Formula & Symmetry & Case & Functional & Remark & Result \\
\hline
m-ZrO$_{2}$($\bar{1}$11) with 4.5 bridging OH nm⁻², after Br substitution of 1.5 OH nm⁻² & - & reaction OH(surface) + HBr(g) → Br(surface) + H2O(g), 1.33 nm² slab cell & r2SCAN+rVV10 & not checked against measurements & mean reaction energy between zero coverage and this coverage -0.72 eV; mean ΔE$_{rxn}$ from 0.8 nm⁻² up to this coverage -0.70 eV \\
interstitial F in amorphous In2O3 & - & charge -1, as a fluoride ion, with F bonded to In at 2.15 Å, In at 2.17 Å & r2SCAN & a learned potential made the glass & highest harmonic vibrational frequency of the defect atoms (host fixed) 426 cm⁻¹; Bader charge on that F atom -0.80 e \\
zinc oxide ZnO & P6$_{3}$mc & hexagonal wurtzite, tensile loading parallel to [0001], cell otherwise free to deform & r2SCAN & - & length of the most stretched Zn–O bond at 0% tensile strain 1.982 Å; length of the most stretched Zn–O bond at 1% tensile strain 1.984 Å; length of the most stretched Zn–O bond at 2.5% tensile strain 1.989 Å; length of the most stretched Zn–O bond at 5% tensile strain 1.999 Å; length of the most stretched Zn–O bond at 7.5% tensile strain 2.016 Å; length of the most stretched Zn–O bond at 10% tensile strain 2.042 Å \\
amorphous Ga-Zn oxide (Ga:Zn = 1:1) & - & Ga atom (bonded to 4 O at 1.80 to 1.86 Å) (the lower in coupling of 2 such), defect-free, quenched sample 1 & r2SCAN with semicore states & such values missed their lab check; a learned potential made the glass & ⁷¹Ga quadrupole coupling constant (C_Q) -19.8 MHz \\